formula & case & theory & shortest distance from the molecule's H to the surface's W [Å] & net Bader charge of the adsorbed molecule [e] \\
\hline
W(110) with a (2×1) overlayer of 0.5 ML O in threefold hollow sites & (dimethylamino)trimethylsilane adsorbed, A = 1.13 nm² per cell & r2SCAN+rVV10 & 2.93 & 0.07 \\